Computed values

BNiRh₂Y (space group P2/m), silver incorporated on the nickel sublattice, 1 out of 6 | optB88-vdW | mean density of states in a window of roughly ±0.4 eV centred on EF: 0.295 states/eV per atom
Se₄Ti₃ (space group P6₃/m), gallium incorporated on the titanium sublattice, 8.33% Ga doping | DFT (PBEsol) | mean density of states in a window of roughly ±0.4 eV centred on EF: 0.632 states/eV per atom
BiCs₂F₆ (space group P3̄m1), neutral native fluorine interstitial, 27-atom host supercell | DFT (PBEsol) (remark: doubtful: the average over energy may be far from the value at the Fermi level itself, and can even change the other way) | mean density of states in a window of roughly ±0.4 eV centred on EF: 0.211 states/eV per atom
Ag₂Cr₂NiSe₆ (space group C2/m), neutral silver-on-chromium antisite defect, 33-atom host supercell | optB88-vdW | mean density of states in a window of roughly ±0.4 eV centred on EF: 0.418 states/eV per atom | spin polarization around the Fermi energy: 6.41 % | total spin magnetic moment of the cell: 2.688 μB | largest atomic spin magnetic moment: 2.857 μB
Cs₂F₆KNi (space group Fm3̄m), rubidium incorporated on the cesium sublattice, 1 out of 8 | r²SCAN+rVV10 | mean density of states in a window of roughly ±0.4 eV centred on EF: 0.438 states/eV per atom | spin polarization around the Fermi energy: -48.15 % | total spin magnetic moment of the cell: 11.99 μB | largest atomic spin magnetic moment: 2.191 μB
1T-palladium ditelluride, cadmium incorporated on the palladium sublattice, 11.1% Cd doping | DFT (PBEsol) | mean density of states in a window of roughly ±0.4 eV centred on EF: 0.499 states/eV per atom
CaIn₉La₂ (space group P4/mmm), neutral vacant indium site (site 1 of 4), 24-atom host supercell | HSE06 hybrid DFT | mean density of states in a window of roughly ±0.4 eV centred on EF: 0.414 states/eV per atom
Ca2NiC2 (space group P-3m1), neutral C vacancy, 30-atom cell | r2SCAN meta-GGA | mean density of states in a window of roughly ±0.4 eV centred on EF: 0.503 states/eV per atom